Gd5Si3/Si(100), with segregated S was studied in DFT (r2SCAN), where its interface energy equals -0.69 J/m².